Simulation summary

HfZrCN [R3m], (11-20) surface, 6.5 Å film by DFT (PBEsol) -> average nearest-neighbor distance 2.132 Å, distance between the top and bottom atomic planes of the slab 4.800 Å, minimum nearest-neighbour distance 2.097 Å
Al₅Cd(001) surface [P2/m], 7.2 Å slab by DFT (PBE) -> average nearest-neighbor distance 2.889 Å, distance between the top and bottom atomic planes of the slab 4.987 Å, minimum nearest-neighbour distance 2.887 Å